Calculated properties

Q: What does PET-OMat-S (machine-learned potential) give for GaMoW in I4mm, tetragonal?
A: The B_0 is 198 GPa.

Measurements on BP (F-43m) find a bulk modulus of 173 GPa.
Task: estimate the r²SCAN result for wurtzite boron phosphide.
Answer: B_0 171 GPa

Task: estimate the DD-r2SCANH result for ordered Mg0.5Zn0.5S in P-4m2, tetragonal (-1% biaxial strain parallel to (001)).
Answer: computed minimum vertical band gap 4.530 eV

Q: What does GGA-PBEsol give for PbSn2Si in P-6m2, hexagonal (fixed Sn2GeSi cell)?
A: The computed VBM–CBM gap is 0.00 eV.

Q: What does SCAN+rVV10 give for Ag2KCsO4 in C2, monoclinic?
A: The computed minimum vertical band gap is 1.812 eV.

Q: What does HSE give for Cd4S2SeTe in C2/m, monoclinic?
A: The electronic density of states near the Fermi level (within about 0.2 eV) is 0.071 states/eV per atom.

Q: What does r²SCAN give for Ge7C9 in P3m1, trigonal?
A: The density ρ is 5.615 g/cc, the mean nearest-neighbour distance is 1.812 Å, the cell parameter a is 3.147 Å, the unit-cell parameter c is 21.25 Å and the mean bond length between the C site and its 4 nearest neighbours is 1.888 Å.

Task: estimate the HSE result for Cd3Mg2STe4 in R3m, rhombohedral.
Answer: cell parameter a 4.504 Å, unit-cell parameter c 55.39 Å, density ρ 4.753 g/cc and mean nearest-neighbour distance 2.729 Å